Calculated properties

crystal; symmetry; case; theory; remark; result
Pd2Si; P-62m; Na on Si's site, the lowest of the inequivalent sites; optB86b-vdW on r2SCAN geometries; not checked against measurements; solution energy of Na relative to bulk Na and bulk Si 1.95 eV
free-standing slab model of the anatase (I41/amd) TiO2 (101) surface containing 6 cation layers; -; 2×1 cell, bare, 2 Sc on Ti sites and 1 O vacancy per 39 Å² cell, dopants in the middle layers; r2SCAN+rVV10; not checked against measurements; "solution energy (taking up bixbyite Sc2O3 and giving off rutile TiO2) 0.995 eV per Sc; magnitude of the change in the vacuum-level step ΔE_vac due to doping 0.26 eV"
gas-phase reaction Sc(CH3O)Br2 + CH3OH → Sc(CH3O)2Br + HBr; -; -; collision-limit rate theory on ωB97M-V//ωB97X-D3(BJ); "this method missed its lab check on rates; no saddle was found, and the real rate may be far lower; the pair may be trapped as a complex"; "log10 of an upper limit on the reaction probability per collision at 100 °C in the high-pressure limit -4.6; log10 of an upper limit on the reaction probability per collision at 200 °C in the high-pressure limit -3.8; log10 of an upper limit on the reaction probability per collision at 300 °C in the high-pressure limit -3.3; log10 of an upper limit on the reaction probability per collision at 400 °C in the high-pressure limit -2.9"
a single Sb adatom on Pd(100); -; -; PBEsol; not checked against measurements; ΔE_ads from the free atom (negative = exothermic) -5.701 eV
Ge(111), with one Cl on each top Ge atom; -; recoil ejection of GeCl from the surface, kick along the outward normal to the group GeCl as a whole, which has 3 Ge-Ge bonds to the surface and whose Ge lies 2.16 Å below the highest atom, 1.25 nm² cell at 0 K, one trajectory after a recoil of 5.81 eV; r2SCAN molecular dynamics; -; "out-of-plane translational kinetic energy of the GeCl group at time 16.56 fs 5.13 eV; out-of-plane translational kinetic energy of the GeCl group at time 34.95 fs 3.57 eV; out-of-plane translational kinetic energy of the GeCl group at time 56.76 fs 2.37 eV; out-of-plane translational kinetic energy of the GeCl group at time 82.99 fs 1.85 eV; out-of-plane translational kinetic energy of the GeCl group at time 114.25 fs 1.50 eV; out-of-plane translational kinetic energy of the GeCl group at time 145.51 fs 1.22 eV"
monoclinic hafnium dioxide; -; C substituting for O complexed with a Li interstitial defect, charge -1, on the O site with 4 Hf at 2.14 to 2.25 Å, atom: C with 1 Li at 2.13 Å, 4 Hf at 2.13 to 2.18 Å and 3 O at 2.67 to 2.73 Å, part of the defect; HSE06 ΔSCF on r2SCAN geometries; such values missed their lab check; C 1s core-level binding energy shift relative to interstitial C in charge state +4 -12.11 eV
substitutional Al at the Si site near the interface between SiO2 and the polar faces of 4H-SiC; -; 4H-SiC(000-1)/SiO2, C face, interface 2, 1.4 Å inside the SiC, site coordination 4 C; HISS; "one site in one model; the same calculation in HSE06 missed its lab check"; thermodynamic charge-state transition energy (0/-1) measured from the valence band top of 4H-SiC 1.10 eV
product complex of the gas-phase silylation Co(Me-amd)2 + SiH4 → Co(Me-amd)(SiH3) + HMe-amd; -; "quartet; HMe-amd: N,N'-dimethylacetamidine, Me-amd: N,N'-dimethylacetamidinate"; ωB97X-D3(BJ); -; "r_H–N (bond formed during the reaction) 1.01 Å; Mayer bond order (MBO) of the H–N bond created during the reaction 0.91"
reaction Ir(EtCp)(chd)* → Ir(cyclo[CH2CHCHCHCHCH])(EtCp)* + H* on Ir(111) precovered with 1.2 (EtCp) per nm²; -; 1.61 nm² cell, chd: 1,3-cyclohexadiene; harmonic transition-state theory on r2SCAN+rVV10//rev-vdW-DF2; "the same calculation in rev-vdW-DF2 missed its lab check on clean surfaces' barriers; may be too fast, as any rise to the separated fragments isn't counted"; "log10(k_f/s⁻¹) at 200 °C 5.3; log10(k_f/s⁻¹) at 300 °C 6.8; log10(k_f/s⁻¹) at 400 °C 7.8"
Ti2CN; I4_1/amd; H hopping between interstitial positions, ∥ (001) plane, direction of lowest diffusivity, no quantum tunneling; r2SCAN+rVV10 + harmonic transition-state theory on rescaled r2SCAN geometries and vibrations; "not checked against measurements; most of the impurity would be trapped at vacancies, so a measured diffusivity would be lower"; base-10 logarithm of the Arrhenius prefactor for diffusion in m²/s at 400 °C -6.4
OH-covered SiO2 (0001) surface (α-quartz model) with 9.7 silanediol-type hydroxyls per nm², counted as OH; -; etch step (*O)2Si(OH)2 + HCl(g) + H2O(g) → (*O)2SiCl(OH) + H2O(g) + H2O(g) (HCl replacing OH, with H2O as the proton's relay), 1.44 nm² supercell; ωB97M-V//r2SCAN+rVV10; "r2SCAN+rVV10 missed its lab check on barriers; a higher saddle may lie on the way; the saddle covers only a later part of the step"; "activation barrier relative to the adsorbed state 1.00 eV; transition-state energy relative to the separated reactants 0.31 eV; overall barrier including desorption (largest rise from any state to a later one) 1.16 eV"
a-In–Ga–Zn–O with cation ratio In:Ga:Zn = 1:4:1; -; "Ga atom (bonded to 5 O; 2.55 Å from the defect) at interstitial H (charge -1; as a hydroxyl; nearest metals Ga at 2.3 Å, Ga at 2.5 Å, Ga at 2.5 Å, Ga at 2.6 Å and Ga at 2.7 Å)"; r2SCAN; "not checked against measurements; a learned potential made the glass; it may ionize in a larger cell; metals trap two of the electrons, and in HSE06 such forms are almost never as stable as charge +1; without the cell's charged background, about 0.2 eV higher per unit of positive charge; with the core hole its sign may differ"; "Ga 1s BE shift (initial state only) vs. mean Ga BE of the defect-free film 0.33 eV; Ga 1s binding energy shift in the initial-state approximation, relative to the same atom without the defect 0.17 eV"
β-Ga2O3; C2/m; Be on Ga's site next to Li on Ga's site, charge -2, spin 1/2, on the Ga site with 4 O at a mean 1.84 Å and the Ga site with 6 O at a mean 2.00 Å, about C1 symmetry, nucleus: Be with 4 O at 1.63 to 1.74 Å, part of the defect, 1.69 Å from the atom with the most spin; PBEsol on HSE06 geometries; -; "isotropic ⁹Be HFCC a_iso 3.03 MHz; axial hyperfine constant (A∥ − a_iso)/2 of the ⁹Be nucleus -1.02 MHz; beryllium-9 nuclear quadrupole coupling constant (NQCC) 0.46 MHz; net unpaired spin inside the atomic Voronoi polyhedron -0.006 electrons"
amorphous In-Zn oxide (In:Zn = 1:1); -; "O atom (bonded to 3 In and 1 Zn; 3.43 Å from the defect) at interstitial H (charge +1; as a hydroxyl; nearest metals In at 2.4 Å, Zn at 2.4 Å, In at 2.7 Å, Zn at 2.7 Å and In at 2.7 Å)"; r2SCAN; "such values missed their lab check; a learned potential made the glass; the sign means little, as η is near 1"; "¹⁷O quadrupole coupling C_Q (eQV_zz/h) 1.65 MHz; η_Q 0.93"
hydroxylated wurtzite ZnO(0001), with 5.6 bridging OH per nm²; -; "surface Zn atom (bonded to 3 O; 1.3 Å below the adsorbate-free surface's top heavy atom) beside reacted AlEt3 (split into C4H10Al (on O) and C2H5 (on Zn)), coverage 0.92 per nm²"; r2SCAN on r2SCAN+rVV10 geometries; "the slab has an unscreened polarization field; other products may be lower"; "ground-state Bader charge of Zn 1.24 e; Bader charge on Zn in the core-hole state, including the charge of the hole 1.79 e"
added Sb atom in a-SiBCN (8% H); -; ground-state site in each structural model, averaged over models; r2SCAN+rVV10 on r2SCAN geometries; "not checked against measurements; the glass is a bond-switching model; the guest binds to a flaw of the glass in some cells; charge or spin leaves the guest in some cells; an electronic state is unsure"; transition level ε(1−/0) measured from the VBM 1.63 eV
TiCpCl3 adsorbed on Si/Ti-terminated Ti5Si3(0001); -; -; detailed balance with unit sticking on rev-vdW-DF2; "this method missed its lab check on binding energies; the program warned about an electronic state"; "lg(k_des/s⁻¹) at T = 200 °C -8.2; lg(k_des/s⁻¹) at T = 300 °C -3.6; lg(k_des/s⁻¹) at T = 400 °C -0.4"
anion fragmentation (MoF5(NiPr2)⁻ → MoF5 + NiPr2⁻, gas phase); -; -; ωB97M-V//ωB97X-D3(BJ); not checked against measurements; dissociation energy D_0 4.63 eV
substitutionally S-doped Σ5 (210)[001] symmetric tilt GB in fcc Cu; -; uniaxial tensile strain along the GB normal at 0 K with fixed transverse dimensions, one sulfur atom per 0.14 nm² of GB, bicrystal of 30 sites, 3.6 Å wide at its narrowest, 12 Å between GBs; r2SCAN; "not checked against measurements; less sure, as a step didn't converge; the boundary with S gave way in part first, so it may depend much on the loading steps"; theoretical tensile strength change compared with the solute-free boundary -28.8 %
hexagonal gallium(III) nitride; -; K substituting for Ga, charge -1, spin 1/2, about Cs symmetry, nucleus: K with 5 N at 2.33 to 3.12 Å, part of the defect, 2.33 Å from the atom with the most spin; r2SCAN on HSE06 geometries; the isotropic part lacks core polarization; "Fermi contact hyperfine coupling of ³⁹K 6.89 MHz; anisotropic ³⁹K hyperfine constant b (A∥ = a + 2b) 6.90 MHz"
a-In–Ga–Zn–O with cation ratio In:Ga:Zn = 4:1:1; -; "O atom (bonded to 2 In and 1 Ga; 2.85 Å from the defect) at interstitial H (charge -1; as H on metal; nearest metals Zn at 1.7 Å, In at 1.8 Å, Ga at 2.8 Å, In at 3.3 Å and In at 3.4 Å)"; r2SCAN; "such values missed their lab check; a learned potential made the glass; usually not the lowest form at this charge"; "¹⁷O quadrupole coupling C_Q (eQV_zz/h) 4.98 MHz; η_Q 0.46"
bare Rh(111); -; band of the symmetric C-H stretch of CH3 bonded to O (one mode per cell) at the reacting site before the step OMe* → O* + CH3* (earlier: OMe is adsorbed alone), 1.0 nm² cell; PBEsol; such values missed their lab check in r2SCAN+rVV10; harmonic vibrational wavenumber ν̃ 2933 1/cm
gaseous WOCl4(py); -; name: tetrachlorooxo(pyridine)tungsten; binary-encounter-Bethe (BEB) theory on G0W0 levels//ωB97X-D3(BJ); not checked against measurements; "total electron-impact ionization cross section at 100 eV 31.9 Å²; total electron-impact ionization cross section at 200 eV 25.2 Å²; total electron-impact ionization cross section at 500 eV 14.7 Å²; total electron-impact ionization cross section at 1000 eV 8.92 Å²"
one Na atom on free-standing monolayer 1H-MoS2 with one S vacancy in the top face, under 6% biaxial tensile strain; -; adsorbed from above; r2SCAN+rVV10; this method missed its lab check; signed height from the midplane of the layer, positive above 2.66 Å
Zr(NMe2)4 adsorbed on fluorinated rutile SnO2(110), with 4.7 terminal F and 4.7 bridging F per nm²; -; 0.78 intact molecules per nm²; r2SCAN+rVV10; "a lower structure may have been missed; at best metastable, as a reacted form is lower in r2SCAN+rVV10"; ΔE_c,nl on adsorption (nonlocal dispersion term) -0.83 eV
GeO2-covered Ge(001); -; "Ge atom (bonded to 4 O at 1.72 to 1.89 Å; 2.3 Å from the defect's centre; 2.2 Å into the amorphous GeO2 from the interface) at interstitial H (charge +1; 0.1 Å into the amorphous GeO2 from the interface) in a stack"; r2SCAN ΔSCF on HSE06 geometries; "atoms' shifts narrowly missed their lab check; one small model of the interface; a final state kept from drawing electrons into an empty level"; ΔBE (Ge 2p, same atom, with defect minus without) 0.92 eV
gas-phase dissociation Ni(Me-amd)2 → Ni(Me-amd) + Me-amd; -; Me-amd: N,N'-dimethylacetamidinato; B2GP-PLYP-D3(BJ)//ωB97X-D3(BJ); not checked against measurements; bond dissociation energy D_0 3.40 eV
CHCHN on Al-terminated Ni2Al3(10-11); -; -; rev-vdW-DF2; -; "shortest C–Al bond length between adsorbate and surface 2.00 Å; shortest N–Al bond length between adsorbate and surface 1.86 Å; longest carbon-hydrogen bond length in the adsorbate 1.11 Å; d(C–C) in the adsorbate 1.39 Å; r(C–N) within the adsorbate 1.35 Å"
aqueous cleavage of the Ti-N bond of Ti(OH)3-NHTi(OH)3 (a cluster model of the oxidised surface of a nitride of Ti) by acetic acid; -; extra explicit waters: 3, etchant: 1 M, path: new group binds to the metal first; ωB97M-V/SMD//B3LYP-D4; "this method missed its lab check; the metal has fewer neighbors than in many solids, so may react far more easily than its film; the metal may hold too few waters; ωB97M-V's barriers on metals are below measured ones; forms with a further bridge, which can be much lower, were left out"; "ΔG‡ at 25 °C (maximum rise in G from the reactants or any prior minimum) 25.6 kJ mol⁻¹; log10 of the per-bond transition state theory rate in s⁻¹ at 25 °C in 1 M etchant 8.3"
N diffusion along the coincidence interface of Cu(111) with O-terminated α-quartz SiO2(0001); -; surface cell ratio 4:1, misorientation 0°, ε1 = 2.8% and ε2 = 2.8% in SiO2; RPBE; "the same calculation in r2SCAN missed its lab check; an idealized interface; some host atoms leave their sites in the lowest form"; "diffusion activation energy along [-101], including any defect formation 0.50 eV; diffusion activation energy along [1-21], including any defect formation 0.50 eV; minimum activation energy over directions, referenced to bulk diffusion -0.36 eV; ΔQ + E_seg for the direction of lowest activation energy, with ΔQ = Q_gb − Q_bulk -0.70 eV"
amorphous Ga-Zn oxide (Ga:Zn = 2:1); -; "Zn atom (bonded to 3 O; 3.69 Å from the defect) at interstitial H (charge -1; as a hydroxyl; nearest metals Ga at 2.4 Å, Ga at 2.6 Å, Ga at 2.8 Å, Ga at 2.9 Å and Ga at 3.1 Å)"; r2SCAN; "not checked against measurements; a learned potential made the glass; metals trap two of the electrons; without the cell's charged background, about 0.2 eV higher per unit of positive charge; with the core hole its sign may differ"; "Zn 1s BE shift (initial state only) vs. mean Zn BE of the defect-free film 1.20 eV; Zn 1s binding energy shift in the initial-state approximation, relative to the same atom without the defect 0.00 eV"
O vacancy in amorphous In–Sn–O with a cation ratio In:Sn of 5:1; -; averaged over sites, Fermi level at E_C, chemical potential from ½O2; HISS; "a learned potential made the glass; not checked against measurements; some of its traps are shallow in r2SCAN, and may ionise in a larger cell; at some sites another trap is over 1 eV lower"; formation energy in charge state 0 3.82 eV